DFT results

Q: What does SG4 give for ScCu7O12 (space group Im-3)?
A: The density of states within about 0.4 eV of the Fermi energy is 0.431 states/eV per atom.

Task: estimate the r2SCAN result for Nb2Ga3 (space group Cmcm, #63) (keeping the Hf2Ga3 lattice).
Answer: density of states within about 0.2 eV of the Fermi energy 0.550 states/eV per atom